rev-vdW-DF2 predicts that the reaction MoO2I2* → MoOI2* + O* on Mo(321) (remark: it probably has a faster way to split; further bonds break past the saddle) has a molybdenum-oxygen distance in the activated complex (bond being broken) of 2.37 Å, a ν‡ (magnitude of the imaginary frequency, fixed slab) of 71 cm-1, a net adsorbate charge at the transition state from Bader analysis of -2.27 e and a ZPE correction to Ea,fwd of -0.01 eV.